First-principles data

| crystal | space group | method | lowest optical phonon at the zone centre (negative if imaginary) [cm⁻¹] |
|---|---|---|---|
| Cs4 Na4 Po1 Te3 | I4mm | PET-MAD-S 1.6 (machine-learned potential) | 35.15 |